{"compound": "Pb3Mg6Ba2", "space_group": "P-62m", "method": "r2SCAN meta-GGA", "ρ [g/cc]": 5.17, "energy above the convex hull of competing phases [meV/atom]": 31, "cohesive energy (E_coh) [eV atom⁻¹]": 2.45, "DOS at E_F [per eV per atom]": 0.31}